ErBiCl6 in Amm2, #38; r2SCAN+rVV10 (remark: 4f moments left out); net magnetic moment μ 0.00 μB per atom
(0 1 0) Zr2AlGe surface in P21/m, #11; r²SCAN (remark: on (010), next to Zr); dissociation barrier of adsorbed H2 (r2SCAN) 0.05 eV; energy of the H2 dissociation transition state with the r2SCAN functional -0.35 eV